{"formula": "clean (0001) surface of ruthenium", "case": "surface Ru atom (bonded to 9 Ru, and to F of the adsorbate; level with the adsorbate-free surface's top heavy atom; one of 2 alike) beside intact adsorbed SF4, 0.99 nm⁻² coverage", "xc": "RPBE ΔSCF on r2SCAN+rVV10 geometries", "remark": "its lab check passed, but had no case like this; at best metastable, as a reacted form is lower", "ruthenium 3d5/2 electron binding energy below the Fermi level after calibration against a single experimental peak [eV]": 279.80, "binding energy offset of the ruthenium 3d5/2 photoemission peak from the substrate's own peak [eV]": -0.20}
{"formula": "clean (110) surface of RuAl", "case": "surface Ru atom (bonded to 6 Al and 4 Ru, and to O of the adsorbate; level with the adsorbate-free surface's top heavy atom) beside reacted SiMe3(OMe) (split into C3H9OSi (on Al and Ru) and CH3 (on Al and Ru)), 1.00 nm⁻² coverage", "xc": "RPBE ΔSCF on r2SCAN+rVV10 geometries", "remark": "its lab check passed, but had no case like this; its calibration, in a metal, may not carry over; other products may be lower", "ruthenium 3d5/2 electron binding energy below the Fermi level after calibration against a single experimental peak [eV]": 278.65}